Simulation summary

crystal	symmetry	theory	result
Mg2Ir3Al9	Cmcm	r2SCAN	product of resistivity and electron mean free path along the least favourable axis 28.2 ×10⁻¹⁶ Ω m²
MgHf2Nb3N6	C2/m	r2SCAN	product of resistivity and electron mean free path along the least favourable axis 31.9 ×10⁻¹⁶ Ω m²
AuHfN	#59	r2SCAN	product of resistivity and electron mean free path along the least favourable axis 68.3 ×10⁻¹⁶ Ω m²
Ni$_{12}$AlAs$_{3}$	#123	r2SCAN	product of resistivity and electron mean free path along the least favourable axis 31.9 ×10⁻¹⁶ Ω m²
Sc$_{4}$Pt$_{2}$Cu$_{3}$	#164	r2SCAN	product of resistivity and electron mean free path along the least favourable axis 20.9 ×10⁻¹⁶ Ω m²
Sc5CuAl4	P4/mmm	r2SCAN	product of resistivity and electron mean free path along the least favourable axis 22.7 ×10⁻¹⁶ Ω m²; degree of spin polarization of the current 8 %
IrPt2Cu	Cmmm	r2SCAN	product of resistivity and electron mean free path along the least favourable axis 7.39 ×10⁻¹⁶ Ω m²
Mg$_{4}$AuZn	#97	r2SCAN	product of resistivity and electron mean free path along the least favourable axis 12.6 ×10⁻¹⁶ Ω m²
BiFe$_{2}$PaO$_{8}$	#119	r²SCAN+U	product of resistivity and electron mean free path along the least favourable axis 343 ×10⁻¹⁶ Ω m²; degree of spin polarization of the current 58 %
Ca$_{2}$Zn$_{4}$AlSi$_{3}$	#115	r2SCAN	product of resistivity and electron mean free path along the least favourable axis 103 ×10⁻¹⁶ Ω m²
ordered TiIn$_{0.2}$Ga$_{0.8}$	#123	r2SCAN	product of resistivity and electron mean free path along the least favourable axis 43.2 ×10⁻¹⁶ Ω m²
TiBi	#129	r²SCAN+rVV10	product of resistivity and electron mean free path along the least favourable axis 72.6 ×10⁻¹⁶ Ω m²